With PBE+D3(BJ), we obtain for orthorhombic Nb₂WMoSe₈ (Pmm2) (-2.25% axial strain in the [001] direction) a strain energy of 5.172 meV atom⁻¹ and an applied uniaxial stress (σ > 0 for tension) of -3.658 GPa. Calculations on orthorhombic TiSi (Cmmm) ((100) plane strained biaxially by +2%) with PET-OMat-S (machine-learned potential) yield a strain energy of 5.980 meV atom⁻¹ and an average in-plane stress (σ_xx + σ_yy)/2 (tensile > 0) of 3.316 GPa.